First-principles data

SevenNet-0 (machine-learned potential) predicts that Al2GaNiRh2Ti3 (Amm2) has a Hill-averaged shear modulus GH of 28.89 GPa, a VRH Young's modulus of 81.31 GPa, a Hill-averaged Poisson ratio of 0.407, an aggregate compressional wave velocity VP of 5.262 km/s, a shear sound speed (polycrystalline) of 2.082 km/s and a Debye temperature derived from elastic moduli of 286.6 K. SevenNet-l3i5 (machine-learned potential) predicts that CoSi2WZr (I-4m2) has a Hill-averaged shear modulus GH of 26.69 GPa, a VRH Young's modulus of 76.34 GPa, a C11 of 194.1 GPa, a C12 of 192.0 GPa, a C13 of 147.8 GPa and a C33 of 277.1 GPa. PBEsol predicts that Br6Cs2MgSr (Fm-3m) has a Hill-averaged shear modulus GH of 11.08 GPa, a VRH Young's modulus of 28.69 GPa, a C11 of 47.65 GPa, a C12 of 11.06 GPa and a C44 of 7.83 GPa. PBEsol gives Al2SSe2 (C2/m) a Hill-averaged shear modulus GH of 39.74 GPa, a VRH Young's modulus of 95.17 GPa, a Hill-averaged Poisson ratio of 0.197, an aggregate compressional wave velocity VP of 5.095 km/s and a shear sound speed (polycrystalline) of 3.129 km/s. PET-OMat-S (machine-learned potential) gives CoIrPtTi (Pmmm) a Hill-averaged shear modulus GH of 145.2 GPa, a VRH Young's modulus of 358.7 GPa, a Hill-averaged Poisson ratio of 0.235, an aggregate compressional wave velocity VP of 5.312 km/s, a shear sound speed (polycrystalline) of 3.125 km/s and a Debye temperature derived from elastic moduli of 429.9 K. PBEsol gives VInF3 (Pm-3m) a Hill-averaged shear modulus GH of 12.84 GPa, a VRH Young's modulus of 36.62 GPa, a highest spin moment of any atom of 2.303 μ_B and a Hill-averaged Poisson ratio of 0.426. SevenNet-l3i5 (machine-learned potential) predicts that S2Sc3 (R-3m) has a Hill-averaged shear modulus GH of 36.23 GPa, a VRH Young's modulus of 96.39 GPa, a C11 of 139.3 GPa, a C12 of 55.85 GPa, a C13 of 79.48 GPa and a C33 of 151.8 GPa. PBEsol gives In4AlP3N2 (Cm) a Hill-averaged shear modulus GH of 39.85 GPa, a VRH Young's modulus of 104.3 GPa, a Γ-point frequency of the computational cell's topmost phonon branch of 662.6 cm-1, an In4AlP5–In4AlN5 mixing energy (Imm2 endmembers as reference) of 102.2 meV/atom, a Hill-averaged Poisson ratio of 0.308 and an empirical-model Hv of 6.017 GPa. PBEsol gives GaInSe2 (P-1) a Hill-averaged shear modulus GH of 9.79 GPa, a VRH Young's modulus of 25.63 GPa, a Γ-point frequency of the computational cell's topmost phonon branch of 275.5 cm-1, a Hill-averaged Poisson ratio of 0.309, an aggregate compressional wave velocity VP of 2.530 km/s and a shear sound speed (polycrystalline) of 1.331 km/s. MACE-MPA-0 (machine-learned potential) gives AlCaLa2 (P4mm) a Hill-averaged shear modulus GH of 19.36 GPa, a VRH Young's modulus of 47.42 GPa, a C11 of 51.96 GPa, a C12 of 9.68 GPa, a C13 of 23.88 GPa and a C33 of 39.44 GPa. rigid-ion Morse (force field) predicts that pseudobrookite O5Sc2Ti has a Hill-averaged shear modulus GH of 70.73 GPa, a VRH Young's modulus of 187.2 GPa, a Hill-averaged Poisson ratio of 0.324, an aggregate compressional wave velocity VP of 8.737 km/s, a shear sound speed (polycrystalline) of 4.462 km/s and a Debye temperature derived from elastic moduli of 637.5 K. PBEsol predicts that Hg2LiSe4Tl (I-42m) has a Hill-averaged shear modulus GH of 12.06 GPa, a VRH Young's modulus of 32.73 GPa, a C11 of 45.65 GPa, a C12 of 33.94 GPa, a C13 of 33.89 GPa and a C33 of 49.89 GPa. PBEsol predicts that O6PbRaSe (P312) has a Hill-averaged shear modulus GH of 32.77 GPa, a VRH Young's modulus of 87.12 GPa, a C11 of 165.4 GPa, a C12 of 93.40 GPa and a C13 of 47.29 GPa. PET-OMat-S (machine-learned potential) gives AsBiMg2Na2 (P4mm) a Hill-averaged shear modulus GH of 15.34 GPa, a VRH Young's modulus of 38.69 GPa, a C11 of 59.13 GPa, a C12 of 6.56 GPa, a C13 of 15.27 GPa and a C33 of 50.44 GPa. PET-OMat-S (machine-learned potential) predicts that KLuO2 (R3m) has a Hill-averaged shear modulus GH of 39.51 GPa, a VRH Young's modulus of 102.4 GPa, a C11 of 204.6 GPa, a C12 of 54.26 GPa, a C13 of 19.46 GPa and a C33 of 165.8 GPa. PET-OMat-S (machine-learned potential) gives LiGeNO (R3m) a Hill-averaged shear modulus GH of 66.95 GPa, a VRH Young's modulus of 163.1 GPa, a C11 of 270.5 GPa, a C12 of 67.78 GPa, a C13 of 22.52 GPa and a C33 of 151.1 GPa.